Simulation summary

At the DFT-r2SCAN level, an O atom (bonded to 3 Ga; 3.94 Å from the defect) at an O vacancy with one H 2.9 Å away (charge -1; as H on metal; the missing O was bonded to 3 Ga; the metals nearest to the vacant site are Ga at 1.5 Å, Ga at 1.6 Å, Ga at 2.1 Å, Ga at 3.1 Å and Ga at 3.5 Å) in amorphous Ga-Zn oxide (Ga:Zn = 5:1) (remark: such values missed their lab check; a learned potential made the glass; metals trap two of the electrons) shows a quadrupole coupling C_Q of ¹⁷O of 5.78 MHz and a field-gradient asymmetry η of 0.49.
According to PBE0-D3(BJ) on r²SCAN+rVV10 geometries, one triplet O2 molecule in HfAl2O5 with an amorphous structure (most favorable site in one cell, center to nearest glass atom 1.35 Å before insertion, shortest contact after insertion 2.11 Å for O–Al) (remark: not checked against measurements; a learned potential made the glass; bonds of the glass change; the search can miss sites where the gas takes an electron or reacts) has a solution energy (from the free gas, negative if bound) of 1.70 eV.
At the DFT-HSE06 level, a tungsten interstitial defect (W_i) in cubic lanthanum oxide (Ia-3, #206) (μ_i = μ_i(pure element) for every species) (remark: a lower state may be missing; an unsure finite-size correction; a hybrid suits this metal reservoir poorly; not checked against measurements) shows a formation energy with Fermi level at valence band top (charge +6) of -11.99 eV.
According to r²SCAN+rVV10//rev-vdW-DF2, CH3 on the (110) surface of molybdenum precovered with 4.5 N(CH3)2 species per nm² (surface cell area 1.12 nm²) (remark: the same calculation in rev-vdW-DF2 missed its lab check on clean surfaces; the layer rearranges into a higher form than its reference, and a lower one may exist) has an adsorption energy (negative if bound) of -2.12 eV and a change in adsorption energy from the clean surface (positive if weaker) of 0.53 eV.
According to HSE06 on r²SCAN geometries, InSb (F-43m) at a substitutional Si doping level of 9.0×10²⁰ cm⁻³ (Sb-site dopant fraction x = 6.25%) (periodically repeated neutral impurity, at the pure host's r2SCAN+rVV10 lattice constants, SOC not included) (remark: not checked against measurements) has a Fermi level below the valence band edge (undoped host with as many holes in jellium) of 0.316 eV.
At the DD-PBE0 on HSE06 geometries level, a rhodium interstitial defect (Rh_i) in beta-silicon nitride (P63/m, #176) (charge -2, spin 1/2, about C3h symmetry, nucleus: Si with 4 N at 1.72 to 1.74 Å, 6.05 Å from the atom with the most spin, mean of 6 alike) (remark: this charge is never the stable one; the isotropic part lacks core polarization) shows an isotropic ²⁹Si hyperfine coupling a of -2.74 MHz and an axial ²⁹Si hyperfine coupling b (A∥ = a + 2b) of -0.05 MHz.
At the DFT-r2SCAN level, vacancy-assisted diffusion of substitutional carbon on oxygen sites in theta-alumina (path: the lowest for long-range travel along one line, charge 0) (remark: depends on the cell's size; a rival form or path lies close; not checked against measurements) shows a migration barrier at a hydrostatic volume change of -1.5% of 3.235 eV, a migration barrier at a hydrostatic volume change of +1.5% of 3.289 eV, a migration barrier at -2% biaxial strain in the (001) plane of 1.853 eV, a migration barrier at +2% biaxial strain in the (001) plane of 4.555 eV, a migration barrier at -1% strain under uniaxial stress along [100] of 2.664 eV and a migration barrier at +1% strain under uniaxial stress along [100] of 3.861 eV.
According to r²SCAN ΔSCF on r²SCAN+rVV10 geometries, a surface Hf atom (bonded to 6 O, and to N of the adsorbate; 0.9 Å below the adsorbate-free surface's top heavy atom; one of 2 alike) beside intact adsorbed Sn(NMe2)4 on bare monoclinic HfO2(-111) (coverage 0.76 per nm²) (remark: its lab check passed, but had no case like this; its calibration, in a metal, may not carry over; less sure for a transition metal in a compound) has a core-level Hf 4f7/2 binding energy (from the vacuum level of the adsorbate-free surface, calibrated to one measured line) of 21.34 eV.